First-principles data

Task: estimate the r2SCAN with HSE06's shift result for a-Al16.6B11.6Si10.4O58.4N3.1 (remark: a learned potential made the glass).
Answer: calculated optical band gap (Tauc) 6.28 eV and n (λ = 633 nm) 1.571

Q: What does DFT-r2SCAN give for a-Hf33.9Mg6.5O30.4N29.2 (remark: a learned potential made the glass)?
A: The static k value is 24.9.

Task: estimate the r2SCAN with HSE06's shift result for amorphous Ge50S21Se16Te13 (remark: a learned potential made the glass; this method failed a lab check: Tauc gap, between like materials).
Answer: calculated optical band gap (Tauc) 0.664 eV

Q: What does DFT-r2SCAN give for a-(Hf0.68Zr0.19Si0.13)O2 (remark: a learned potential made the glass)?
A: The static k value is 18.2.

Task: estimate the r2SCAN+rVV10 result for a-Al27.7Si6.1Ti4.2O62 (remark: a learned potential made the glass).
Answer: gravimetric density 3.062 g/cm3, Young modulus 123 GPa, average coordination number of the cations 4.54, average bond length d_avg 1.795 angstrom and per-atom formation energy -3.16 eV per atom

Task: estimate the DFT-r2SCAN result for a-Nb19.5Ba15.9O64.6 (remark: a learned potential made the glass).
Answer: static k value 15.6

Q: What does r2SCAN with HSE06's shift give for a-IZO (In:Zn = 88:12) (remark: a learned potential made the glass)?
A: The n (λ = 633 nm) is 2.181.

Task: estimate the r2SCAN+rVV10 result for a-Hf15.8Ti8.4La8.1Al2.8O64.9 (remark: a learned potential made the glass).
Answer: gravimetric density 7.151 g/cm3, Young modulus 117 GPa, average coordination number of the cations 6.39, average bond length d_avg 2.169 angstrom and per-atom formation energy -3.63 eV per atom

Task: estimate the r2SCAN with HSE06's shift result for a-Si30.5B7.6O40.8N21 (remark: a learned potential made the glass).
Answer: calculated optical band gap (Tauc) 5.10 eV and n (λ = 633 nm) 1.614

Task: estimate the r2SCAN+rVV10 result for amorphous Zn77W14Ga9 oxide (remark: a learned potential made the glass).
Answer: gravimetric density 5.957 g/cm3, Young modulus 76.1 GPa, average coordination number of the cations 4.41, average bond length d_avg 1.955 angstrom and per-atom formation energy -1.77 eV per atom

Q: What does r2SCAN with HSE06's shift give for amorphous silicon-selenium-sulfur (17 at.% Si, 17 at.% Se and 66 at.% S) (remark: a learned potential made the glass)?
A: The n (λ = 1550 nm) is 1.990.

Task: estimate the r2SCAN with HSE06's shift result for amorphous germanium-antimony-tellurium-selenium (32 at.% Ge, 27 at.% Sb, 27 at.% Te and 14 at.% Se) (remark: a learned potential made the glass).
Answer: n (λ = 1550 nm) 4.867

Task: estimate the r2SCAN with HSE06's shift result for amorphous Hf58Sr42 oxynitride with 35% N (remark: a learned potential made the glass).
Answer: calculated optical band gap (Tauc) 3.56 eV and n (λ = 633 nm) 2.137

Q: What does r2SCAN+D3 give for amorphous arsenic-selenium (26 at.% As and 74 at.% Se) (remark: a learned potential made the glass)?
A: The ΔE_form is 0.0232 eV per atom.

Q: What does r2SCAN with HSE06's shift give for amorphous Ge20Sb12Te46S22 (remark: a learned potential made the glass)?
A: The n (λ = 1550 nm) is 3.616.

Q: What does r2SCAN with HSE06's shift give for amorphous Ta-doped HfO2 (13 cation % Ta) (remark: a learned potential made the glass)?
A: The calculated optical band gap (Tauc) is 5.18 eV and the n (λ = 633 nm) is 2.089.

Q: What does r2SCAN with HSE06's shift give for amorphous Zn41In36Ga16Si7 oxide (remark: a learned potential made the glass)?
A: The n (λ = 633 nm) is 2.017.

Task: estimate the r2SCAN+rVV10 result for a-Al24.5Hf11.6Sr8.5O29.4N26 (remark: a learned potential made the glass).
Answer: gravimetric density 5.378 g/cm3, Young modulus 132 GPa, average coordination number of the cations 4.90, average bond length d_avg 2.122 angstrom and per-atom formation energy -2.41 eV per atom

Q: What does r2SCAN with HSE06's shift give for a-Zn30.4Ga15.7O53.9 (remark: a learned potential made the glass)?
A: The n (λ = 633 nm) is 1.970.

Q: What does r2SCAN with HSE06's shift give for a-Si20.6Al13.6Y4.7O45.8N15.3 (remark: a learned potential made the glass)?
A: The calculated optical band gap (Tauc) is 5.27 eV and the n (λ = 633 nm) is 1.752.

Q: What does r2SCAN with HSE06's shift give for a-(Hf0.74Si0.26)O2 (remark: a learned potential made the glass)?
A: The calculated optical band gap (Tauc) is 5.72 eV and the n (λ = 633 nm) is 1.929.

Q: What does a learned potential give for a-(Al0.5La0.5)2O3?
A: The specific mass is 4.819 g/cm3, the atomic density (N) is 67.84 atoms/nm³ and the average coordination number of the cations is 5.532.

Q: What does DFT-r2SCAN give for a-Si22.3Al17.5O39.2N21.1 (remark: a learned potential made the glass)?
A: The static k value is 7.26.

Task: estimate the DFT-HSE06 result for a-La15.9Si13Ta4.7Al2.5O60.7N3.2 (remark: a learned potential made the glass).
Answer: calculated Eg including tail states 4.89 eV